formula, case, functional, remark, Δ_SOC(E_F − E_C) for the undoped host with rigid bands at the same electron concentration n [eV]
"Cl-substituted cubic ZnS (F-43m) ([Cl] = 1.6×10²¹ cm⁻³, 6.25% of S sites)", "periodic charge-neutral doping, pristine r2SCAN lattice constants", DFT (r2SCAN), not checked against measurements, 0.000
wurtzite-phase CdS (P6_3mc) with an Al concentration of 5.5×10²⁰ cm⁻³ (2.78% of the Cd sites), "periodic impurities in the neutral charge state, lattice vectors from r2SCAN+rVV10 before doping", DFT (r2SCAN), not checked against measurements, 0.000